{"compound": "Eu₂MgZn", "space_group": "P4/mmm, #123", "method": "r2SCAN+rVV10", "B0 [GPa]": 31}
{"compound": "Zn₃BeSe₄", "space_group": "I4̄2m, #121", "method": "HSE06", "valence band complexity factor Nv*K* from HSE06": 1.1, "smallest eigenvalue of the HSE06 hole effective mass tensor [mₑ]": 0.67, "mh* in the heaviest direction (HSE06) [mₑ]": 0.68, "HSE06 minimum direct VB1–VB2 splitting near the VBM [eV]": 0.03, "assured p-type complexity factor at the HSE06 level": 1.1, "assured DOS mass md* for holes from HSE06 [mₑ]": 0.73}
{"compound": "TlAs(401) slab", "space_group": "C2/m, #12", "method": "RPBE", "E_surf [J/m2]": 0.03}
{"compound": "rhombohedral mercury(022̄1) slab", "method": "r2SCAN+rVV10", "E_surf [J/m2]": 0.49}
{"compound": "Cu₂HgGeTeSe₃", "space_group": "Cm, #8", "method": "HSE06", "calculated bandgap [eV]": 0.45}
{"compound": "Cu₃ScSe₃", "space_group": "R3̄, #148", "method": "r²SCAN", "modulus of elasticity in shear [GPa]": 33, "elastic modulus (E) [GPa]": 86}
{"compound": "pyrochlore lanthanum stannate", "method": "r2SCAN+rVV10", "modulus of elasticity in shear [GPa]": 87, "elastic modulus (E) [GPa]": 223}
{"compound": "AgHg₈Zn₇O₁₆(011̄) slab", "space_group": "P1̄, #2", "method": "r²SCAN", "E_surf [J/m2]": 0.30}
{"compound": "SrMgO₂", "space_group": "Pnma, #62", "method": "r²SCAN", "modulus of elasticity in shear [GPa]": 68, "elastic modulus (E) [GPa]": 169}
{"compound": "YPd₅Ga₂", "space_group": "I4/mmm, #139", "system": "point defect V_Ga⁰", "method": "r²SCAN", "vacancy-induced Δμ_tot [Bohr magnetons]": 0.00}
{"compound": "gamma-magnesium orthogermanate", "method": "r2SCAN+U+rVV10", "calculated Eg (direct) [eV]": 4.14, "measured": "Mg2GeO4 (spinel, Fd-3m): optical gap 5.1 eV (film, spectroscopic ellipsometry)"}
{"compound": "Fe7Ga", "space_group": "I4/mmm", "method": "r²SCAN", "heat of formation [eV atom⁻¹]": -0.06}
{"compound": "ZrPdGa2", "space_group": "Pnma", "system": "interstitial H", "method": "r²SCAN", "single-atom hydrogen binding energy in the host [eV]": -0.50, "volume change on inserting one H atom [Å³]": 4.6, "change in total magnetic moment of the cell on adding one H atom [Bohr magnetons]": 0.00}
{"compound": "Ca₂GeO₄ (calcium orthogermanate)", "space_group": "Pbam, #55", "method": "r2SCAN+rVV10", "heat of formation [eV atom⁻¹]": -2.75}
{"compound": "As2Te2Se", "space_group": "R-3m", "method": "HSE06", "calculated Eg (direct) [eV]": 0.90, "calculated SOC-corrected band gap [eV]": 0.63, "measured": "As2Te2Se (amorphous): optical gap 0.83 eV (298 K, glass; edge at 15% transmission, 0.178 cm thick (absorption about 8 cm-1), optical transmission)"}
{"compound": "YB₄ (yttrium tetraboride)", "space_group": "P4/mbm, #127", "system": "point defect Hᵢ", "method": "r²SCAN", "single-atom hydrogen binding energy in the host [eV]": -0.51, "volume change on inserting one H atom [Å³]": 1.8, "change in total magnetic moment of the cell on adding one H atom [Bohr magnetons]": 0.00}
{"compound": "Na₂AgSb", "space_group": "Cmcm, #63", "method": "an optimally tuned hybrid (PBE-based)", "tuned fraction of short-range exact exchange [%]": 36.9, "Wannier function spread (tuning orbital) [Å²]": 3.73}
{"compound": "Heusler Ni₂MnAl", "method": "r2SCAN+rVV10", "maximum atomic magnetic moment μ_max [Bohr magnetons]": 3.61, "μ_0M_s [T]": 1.17, "absolute value of the spin polarization at EF [%]": 56, "energy gain of the FM state over the most stable alternative spin configuration [meV per magnetic atom]": 48}
{"compound": "orthorhombic cadmium metastannate", "method": "a fit to the RPA's screening (on r2SCAN's bands)", "screening parameter μ [Å⁻¹]": 1.44}
{"compound": "SrPd₅", "space_group": "P6/mmm, #191", "method": "r2SCAN+rVV10", "modulus of elasticity in shear [GPa]": 53, "elastic modulus (E) [GPa]": 140}
{"compound": "CuInW₂O₈", "space_group": "C2/c, #15", "method": "r²SCAN", "theoretical density [g cm⁻³]": 8.06, "decomposition energy (negative if stable) [meV per atom]": -8, "cohesive energy (E_coh) [eV atom⁻¹]": 5.75}
{"compound": "As₂TeSe₂", "space_group": "P2₁/c, #14", "system": "point defect V_Se⁰, Se-rich chemical potentials", "method": "r²SCAN", "defect formation energy [eV]": 0.89}
{"compound": "Cu₂GeS₃ (copper germanium sulfide)", "space_group": "Imm2, #44", "system": "point defect Sn_Cu", "method": "a hydrogen-like model (on r2SCAN's band mass)", "remark": "a hydrogen-like estimate", "HSE06 donor charge transition level below the conduction band minimum [eV]": 0.02, "depth of the deepest CTL from the closest band edge (HSE06 hybrid functional) [eV]": 0.02}
{"compound": "Ba₇HoAl₁₆O₃₂", "space_group": "P1, #1", "method": "r2SCAN0", "remark": "4f moments left out; the magnetic order is undecided", "magnetic moment [μB/atom]": 0.02}
{"compound": "Dy₂InTe", "space_group": "P4/mmm, #123", "method": "r²SCAN", "remark": "4f moments left out", "maximum atomic magnetic moment μ_max [Bohr magnetons]": 0.22, "μ_0M_s [T]": 0.00, "absolute value of the spin polarization at EF [%]": 0.00, "energy gain of the FM state over the most stable alternative spin configuration [meV per magnetic atom]": -11}
{"compound": "Fe₅Ge", "space_group": "P3̄m1, #164", "method": "r2SCAN+rVV10", "maximum atomic magnetic moment μ_max [Bohr magnetons]": 2.78, "μ_0M_s [T]": 2.11, "absolute value of the spin polarization at EF [%]": 48, "energy gain of the FM state over the most stable alternative spin configuration [meV per magnetic atom]": 65}
{"compound": "scheelite-type barium tungstate", "space_group": "I4₁/a, #88", "system": "ion: H, by: interstitial, directions: 3", "method": "a learned potential (on structures that it relaxed and DFT didn't)", "Em (H_i, 3D, MLIP) [eV]": 0.503}
{"compound": "Th2S3-type titanium(III) oxide", "space_group": "Pnma, #62", "method": "r2SCAN+rVV10", "modulus of elasticity in shear [GPa]": 167, "elastic modulus (E) [GPa]": 415, "measured": "Ti2O3 (α-Al2O3 type, R-3c): shear modulus 94.51 GPa (296 K, Hill average of single-crystal constants, ultrasonic pulse)"}
{"compound": "TiCoB₃(111) slab", "space_group": "Cmcm, #63", "system": "spin-unpolarized", "method": "r²SCAN", "E_surf [J/m2]": 2.99}
{"compound": "CaAu2Si", "space_group": "Pnma", "system": "(110) surface", "method": "r²SCAN", "workfunction [eV]": 3.89}
{"compound": "LaNi₄Sb₃O₁₂", "space_group": "P1, #1", "method": "r2SCAN+U+rVV10", "B0 [GPa]": 131}
{"compound": "Zn₃Al₂Se₆", "space_group": "C2, #5", "method": "a calculation of effective masses (r2SCAN on HSE06's structure, without spin-orbit coupling)", "separation ΔE between the top valence band and the next lower band at the hole band edge [eV]": 0.05}